Simulation summary

crystal	case	functional	shortest intermolecular Ga-C contact [Å]
solid Ga2(C12H18N2O2)(Me)4 (C12H18N2O2 has SMILES CC([O-])=CC(C)=NCCN=C(C)C=C(C)[O-])	hypothetical P-1 molecular crystal with the packing of its Al counterpart, primitive cell with Z = 1	rev-vdW-DF2	4.06